DFT results

With r2SCAN+D3(BJ), we obtain for a (001) slab of tetragonal CsIF in I4/mmm, #139 (10.5 Å thick layer) an E_vac − EF of 6.3 eV. Calculations on MgY2Sc in P4/mmm with PBEsol (remark: without LO-TO splitting) yield an ω_max(Γ) of 218 cm^-1. Calculations on the neutral V_Sn defect in orthorhombic ordered Si0.5Sn0.5 in Fmmm, #69 (in the tin-rich limit, using a cell of 32 atoms) with r²SCAN yield a formation energy of 1.6 eV. Calculations on monoclinic HfZr3Ta2N6 in Cm, #8 with HSEsol yield a mean density of states in a window of roughly ±0.4 eV centred on EF of 0.275 states/eV per atom.